First-principles data

Task: estimate the r2SCANh result for Ga24HfGe5O48 [P2/m].
Answer: calculated band gap 4.12 eV

Q: What does HSE06+D3 give for CdAlSbTe [R3m]?
A: The volume is 30.5 Å³/atom.